Computed values

When Hf in place of one Al atom in the top plane of the Al-terminated θ-CuAl2(001) surface is calculated with BEEF-vdW on rescaled rev-vdW-DF2 geometries (remark: the same calculation in rev-vdW-DF2 missed its lab check on pure metals; run without spin, though it may be magnetic), the substitution energy (Hf taken from solid Hf, Al returned to solid Al) is 0.19 eV and the segregation energy (from the like site 4.7 Å deep, negative if this site is favored) is 0.55 eV.
When gaseous Sn(NH2)2 (name: diamidotin) is calculated with PBE0-D3(BJ)//ωB97X-D3(BJ) (remark: not checked against measurements), the vertical ionization energy is 8.64 eV, the adiabatic ionization energy is 8.36 eV, the adiabatic electron affinity is 0.14 eV and the anion vertical detachment energy is 0.59 eV.
When Ir(CH2CHCH2)(CO) on Ir(211) is calculated with RPBE//rev-vdW-DF2 (remark: the same calculation in rev-vdW-DF2 missed its lab check), the formation energy (against Ir(s), CH4(g), H2O(g) and H2(g)) is 3.43 eV.
When the gas-phase dissociative ionization e⁻ + SnMe3(OMe) → SnMe3 + OCH3⁺ (rearranged) + 2 e⁻ is calculated with ωB97M-V//ωB97X-D3(BJ) (remark: not checked against measurements), the thermochemical threshold energy at 0 K is 10.65 eV.
We ran DFT-r2SCAN on a substrate-free layer, 0.24 nm thick, parallel to the (111) plane of Au (gold) (Fm-3m, cubic) (1 ML thick) (remark: not checked against measurements) and found that its excess energy over the bulk crystal (0 K) is 0.612 eV/atom and its excess energy per nominal surface area (0 K) is 0.66 J/m².
We ran r2SCAN with HSE06 band edges on interstitial Pd in MgO (Fm-3m) (with the pure elements as reservoirs) (remark: a lower state may be missing; not checked against measurements) and found that its formation energy with Fermi level in mid gap is 9.70 eV and its most stable charge with Fermi level in mid gap is 0.00 e.
When N on S's site in 2H-WS2 (P63/mmc) is calculated with r2SCAN+rVV10, the Bader charge of the N atom (defect charge 0) is -1.25 e and the Bader charge of the N atom (defect charge -1) is -1.29 e.
We ran DFT-HSE06 on Pd5Sr (P6/mmm, hexagonal) (relaxed using the r2SCAN functional) and found that its product ρλ of resistivity and mean free path (constant mean free path, along a) is 14.4 ×10⁻¹⁶ Ω m², its product ρλ of resistivity and mean free path (constant mean free path, along c) is 7.89 ×10⁻¹⁶ Ω m² and its product ρλ of resistivity and mean free path (constant mean free path, from the conductivity's mean over directions) is 11.3 ×10⁻¹⁶ Ω m².
We ran ωB97M-V/SMD//B3LYP-D4 with no outer waters on the ligand-exchange equilibrium [SbF3(OH)3]⁻ + HF ⇌ [SbF4(OH)2]⁻ + H2O in water (remark: not checked against measurements, and ωB97M-V/SMD's mean absolute error on binding constants is 8.1 log units) and found that its log10 of the equilibrium constant at 25 °C is 5.8 and its standard Gibbs energy of reaction at 25 °C is -33.3 kJ/mol.
We ran PBEsol on r2SCAN+rVV10 geometries on a substrate-free Hf0.5Zr0.5O2 film 8 cation layers thick, cut parallel to the (112) plane of the tetragonal P42/nmc crystal (3.6 x 3.6 x 5.2 Å reference cell for hkl, interleaved Hf and Zr planes, top and bottom surfaces each with 5 H2O adsorbed per 37 Å² cell) (remark: not checked against measurements) and found that its energy of the crystal that it was cut from relative to the bulk monoclinic (P21/c) phase is 106.6 meV per cation.
We ran DFT-r2SCAN on F occupying the oxygen site in amorphous 3:2:1 In-Ga-Zn oxide (where the removed O had bonds to Ga (1.89 Å), Zn (1.94 Å) and In (2.18 and 2.49 Å)) (remark: a learned potential made the glass; not checked against measurements; one site in one model) and found that its reaction energy of filling the O vacancy (negative if favourable) (from ½F2, charge 0 when empty and +1 when filled, Fermi level at the conduction band minimum) is -5.06 eV and its reaction energy of filling the O vacancy (negative if favourable) (from ½F2, charge +2 when empty and +1 when filled, Fermi level at the conduction band minimum) is -4.73 eV.
We ran r2SCAN-D4/SMD//B3LYP-D4 on the aqueous oxidation of the Ge-Ge bond of Ge(GeH3)(SiH3)(OH)-GeH3 (a cluster model of SiGe) by peracetic acid (oxidation in a single elementary step, 1 molar etchant, 3 more waters included explicitly) (remark: this method missed its lab check) and found that its Gibbs energy of the reactant complex relative to the separated reactants (25 °C) is 16.0 kJ/mol, its Gibbs energy of the transition state relative to the separated reactants (3 Ge-O bonds form, Ge-Ge breaks and O-O breaks, 25 °C) is 74.0 kJ/mol and its Gibbs energy of the product complex relative to the separated reactants (25 °C) is -345.7 kJ/mol.
When an As atom occupying a Si lattice site neighboring interstitial H in α-quartz silica (net spin moment: 0 μB for charge +2, 1 μB for charge +1) is calculated with DFT-HSE06 (remark: it has rearranged away from the named sites; one charge is never the lowest (negative U); the pair isn't bound at some charges; one vibration describes it poorly; such values missed their lab check), the Huang Rhys factor (charge +2, from the geometry of charge +1) is 38, the effective phonon energy (charge +2, along the +2/+1 configuration coordinate) is 85 meV, the Huang Rhys factor (charge +1, from the geometry of charge +2) is 32, the effective phonon energy (charge +1, along the +2/+1 configuration coordinate) is 95 meV and the emission width at 0 K (electron capture at charge +2) is 0.53 eV.
When the gas-phase reaction B(OMe)3 → B(OMe)2 + OMe is calculated with a collision-limit estimate on ωB97M-V//PBE0-D3(BJ) (remark: not checked against measurements), the log10 of an upper bound on the high-pressure rate constant in s⁻¹ (200 °C) is -42.6, the log10 of an upper bound on the high-pressure rate constant in s⁻¹ (300 °C) is -31.7 and the log10 of an upper bound on the high-pressure rate constant in s⁻¹ (400 °C) is -24.1.
We ran harmonic transition-state theory on optB88-vdW//rev-vdW-DF2 on the reaction Ti(N(CH3)2)2Cl2* + SiH3* → Ti(N(CH3)2)2Cl* + SiH3Cl* on Si-terminated C54-TiSi2(111) (remark: the same calculation in rev-vdW-DF2 missed its lab check on barriers) and found that its log10 of the forward rate constant in s⁻¹ (200 °C, per site at unit coverages) is -0.1, its log10 of the forward rate constant in s⁻¹ (300 °C, per site at unit coverages) is 2.1 and its log10 of the forward rate constant in s⁻¹ (400 °C, per site at unit coverages) is 3.6.
We ran ωB97M-V/C-PCM//B3LYP-D4 on the combined attack of HF and H3O⁺ on a Ge(OH)3-OGeH3 cluster representing GeO2 with Ge–O bond rupture in aqueous medium (associative mechanism, 3 additional explicit waters, preformed etchant complex at 1 mol/L) (remark: this method missed its lab check) and found that its Gibbs energy barrier at 25 °C (largest rise from the reactants or any minimum reached first) is 43.7 kJ/mol and its log10 of the Eyring rate per bond in s⁻¹ (25 °C, 1 mol/L of preassociated etchant) is 5.1.